## SiH/InSe bilayer
HSE06 with r2SCAN's spin-orbit shift results
calculated band gap Eg of the bottom layer: 2.39 eV
calculated band gap Eg of the top layer: 2.91 eV

## WSe2/HfNI bilayer
HSE06 with r2SCAN's spin-orbit shift results
calculated band gap Eg of the bottom layer: 1.37 eV
calculated band gap Eg of the top layer: 1.72 eV

## ZrSe2/HgI2 bilayer
HSE06 with r2SCAN's spin-orbit shift results
calculated band gap Eg of the bottom layer: 2.56 eV
calculated band gap Eg of the top layer: 1.08 eV

## PbI2/Mo0.5W0.5Te2 bilayer
HSE06 with r2SCAN's spin-orbit shift results
calculated band gap Eg of the bottom layer: 1.29 eV
calculated band gap Eg of the top layer: 2.54 eV

## WS2/PtTe2 bilayer
HSE06 with r2SCAN's spin-orbit shift results
calculated band gap Eg of the bottom layer: 0.646 eV
calculated band gap Eg of the top layer: 2.04 eV

## MgPSe3/In2Se3-oct bilayer
HSE06 with r2SCAN's spin-orbit shift results
calculated band gap Eg of the bottom layer: 1.50 eV
calculated band gap Eg of the top layer: 3.04 eV

## PbBi2Te4 on PtTeS
HSE06 with r2SCAN's spin-orbit shift results
calculated band gap Eg of the bottom layer: 1.23 eV

## HfNBr/BiOBr bilayer
HSE06 with r2SCAN's spin-orbit shift results
calculated band gap Eg of the bottom layer: 3.08 eV
calculated band gap Eg of the top layer: 2.97 eV

## GeH/GaTe bilayer
HSE06 with r2SCAN's spin-orbit shift results
calculated band gap Eg of the bottom layer: 2.11 eV
calculated band gap Eg of the top layer: 1.95 eV

## PtSe2/phosphorene bilayer
HSE06 with r2SCAN's spin-orbit shift results
calculated band gap Eg of the bottom layer: 1.55 eV
calculated band gap Eg of the top layer: 1.74 eV

## MgCl2/PtSeS bilayer
HSE06 with r2SCAN's spin-orbit shift results
calculated band gap Eg of the bottom layer: 2.11 eV
calculated band gap Eg of the top layer: 7.44 eV

## MoSeS/PtSeS bilayer
HSE06 with r2SCAN's spin-orbit shift results
calculated band gap Eg of the bottom layer: 2.11 eV
calculated band gap Eg of the top layer: 1.94 eV

## MoSe2/WSe2 bilayer
HSE06 with r2SCAN's spin-orbit shift results
calculated band gap Eg of the bottom layer: 1.72 eV
calculated band gap Eg of the top layer: 1.79 eV

## WSi2N4/SnS2 bilayer
HSE06 with r2SCAN's spin-orbit shift results
calculated band gap Eg of the bottom layer: 2.46 eV
calculated band gap Eg of the top layer: 2.73 eV

## MgCl2/HgI2 bilayer
HSE06 with r2SCAN's spin-orbit shift results
calculated band gap Eg of the bottom layer: 2.56 eV
calculated band gap Eg of the top layer: 7.44 eV

## TiNBr on PbFI
HSE06 with r2SCAN's spin-orbit shift results
calculated band gap Eg of the bottom layer: 2.77 eV
calculated band gap Eg of the top layer: 1.60 eV

## WTe2/Mo0.5W0.5Se2 bilayer
HSE06 with r2SCAN's spin-orbit shift results
calculated band gap Eg of the bottom layer: 1.76 eV
calculated band gap Eg of the top layer: 1.14 eV

## CaFI/ZrS2 bilayer
HSE06 with r2SCAN's spin-orbit shift results
calculated band gap Eg of the bottom layer: 1.98 eV
calculated band gap Eg of the top layer: 5.25 eV

## BiOI/SnSb2Te4 bilayer
HSE06 with r2SCAN's spin-orbit shift results
calculated band gap Eg of the bottom layer: 0.585 eV
calculated band gap Eg of the top layer: 2.01 eV

## InOBr/SiH bilayer
HSE06 with r2SCAN's spin-orbit shift results
calculated band gap Eg of the bottom layer: 2.91 eV
calculated band gap Eg of the top layer: 3.65 eV

## MgAl2Se4/BiOBr bilayer
HSE06 with r2SCAN's spin-orbit shift results
calculated band gap Eg of the bottom layer: 3.08 eV
calculated band gap Eg of the top layer: 2.10 eV

## ZrNBr/TiNBr bilayer
HSE06 with r2SCAN's spin-orbit shift results
calculated band gap Eg of the bottom layer: 1.60 eV
calculated band gap Eg of the top layer: 2.58 eV

## ZnPS3/GeSe bilayer
HSE06 with r2SCAN's spin-orbit shift results
calculated band gap Eg of the bottom layer: 1.82 eV
calculated band gap Eg of the top layer: 3.43 eV

## Mo0.5W0.5Se2/WSeTe bilayer
HSE06 with r2SCAN's spin-orbit shift results
calculated band gap Eg of the bottom layer: 1.49 eV
calculated band gap Eg of the top layer: 1.76 eV